We ran r2SCAN on cubic TiPtBa₂O₆ (space group Fm3̄m) and found that its energy separation ΔE to the next valence band is 0.00 eV.
When triclinic C₁₃H₁₀BrN₃O₂ (space group P1̄) is calculated with r²SCAN+rVV10, the energy separation ΔE to the next valence band is 0.00 eV.
We ran r2SCAN on Na2AgPaS4 (space group P2/m) and found that its energy separation ΔE to the next valence band is 0.43 eV.
We ran r²SCAN+rVV10 on orthorhombic Ga₂Se₃ (space group Imm2) and found that its energy separation ΔE to the next valence band is 1.05 eV.
When rhombohedral Li₈OBr₃Cl₃ (space group R3̄m) is calculated with r2SCAN, the energy separation ΔE to the next valence band is 0.00 eV.
We ran r²SCAN+rVV10 on triclinic C₁₃H₁₄AgClN₂O₄S₂ (space group P1̄) and found that its energy separation ΔE to the next valence band is 0.05 eV.
We ran r2SCAN on orthorhombic AgYSrS₃ (space group Pnma) and found that its energy separation ΔE to the next valence band is 0.00 eV.
We ran r2SCAN on CaCu2O2 (space group I41/amd) and found that its energy separation ΔE to the next valence band is 0.00 eV.
When monoclinic C₇H₃Br₂N (space group C2/m) is calculated with r²SCAN+rVV10, the energy separation ΔE to the next valence band is 0.00 eV.
We ran r2SCAN on LiDyW2O8 (space group P2/c) and found that its energy separation ΔE to the next valence band is 0.00 eV.
We ran r²SCAN+rVV10 on triclinic C₃₀H₃₄ (space group P1̄) and found that its energy separation ΔE to the next valence band is 1.46 eV.
We ran r²SCAN+rVV10 on tetragonal PdCs₂H₄ (space group P4₂/mnm) and found that its energy separation ΔE to the next valence band is 0.00 eV.
When trigonal ordered LiNbSe₀.₅S₁.₅ (space group P3m1) is calculated with r2SCAN, the energy separation ΔE to the next valence band is 0.60 eV.
We ran r2SCAN on C-type AlP₃O₉ (space group Cc) and found that its energy separation ΔE to the next valence band is 0.00 eV.
When C10H20F2N2O2Si2 (space group P21/c) is calculated with r²SCAN+rVV10, the energy separation ΔE to the next valence band is 0.00 eV.
When tetragonal SnCa₄S₅ (space group I4/mmm) is calculated with r2SCAN, the energy separation ΔE to the next valence band is 2.81 eV.
When C20H13ClO3 (space group P-1) is calculated with r²SCAN+rVV10, the energy separation ΔE to the next valence band is 0.00 eV.
We ran r2SCAN on TbP5O14 (space group P21/c) and found that its energy separation ΔE to the next valence band is 0.00 eV.
When monoclinic Na₄Li₅B₃O₉ (space group C2/c) is calculated with r2SCAN, the energy separation ΔE to the next valence band is 0.00 eV.
When orthorhombic ordered Mg₀.₇₅Cd₀.₂₅O (space group Pmn2₁) is calculated with r2SCAN, the energy separation ΔE to the next valence band is 0.00 eV.
We ran r2SCAN on orthorhombic TaCa₂Na₃O₆ (space group Fddd) and found that its energy separation ΔE to the next valence band is 0.00 eV.
We ran r²SCAN+rVV10 on tetragonal BiAgRb₂Cl₆ (space group I4/m) and found that its energy separation ΔE to the next valence band is 0.63 eV.
When RbK3ZnSb2 (space group P63/mmc) is calculated with r²SCAN+rVV10, the energy separation ΔE to the next valence band is 0.00 eV.
We ran r²SCAN+rVV10 on tetragonal In₃AgTe₄ (space group P4̄m2) and found that its energy separation ΔE to the next valence band is 0.20 eV.
When trigonal ScZnKCl₆ (space group P3̄1c) is calculated with r²SCAN+rVV10, the energy separation ΔE to the next valence band is 0.00 eV.
When Ba2P6O17 (space group P21/c) is calculated with r2SCAN, the energy separation ΔE to the next valence band is 0.00 eV.
When trigonal MgPbTeO₆ (space group P3̄1c) is calculated with r2SCAN, the energy separation ΔE to the next valence band is 0.00 eV.
We ran r2SCAN on cubic YKFr₂F₆ (space group Fm3̄m) and found that its energy separation ΔE to the next valence band is 0.00 eV.
We ran r2SCAN on monoclinic Mg₂BaSi₂O₇ (space group C2/c) and found that its energy separation ΔE to the next valence band is 0.00 eV.
When K3Ho3ZrSe8 (space group R-3m) is calculated with r²SCAN+rVV10, the energy separation ΔE to the next valence band is 0.00 eV.
When tetragonal Ru₂Ge₃ (space group P4̄c2) is calculated with r2SCAN, the energy separation ΔE to the next valence band is 0.77 eV.
We ran r2SCAN on monoclinic WHoO₄Cl (space group C2/m) and found that its energy separation ΔE to the next valence band is 0.24 eV.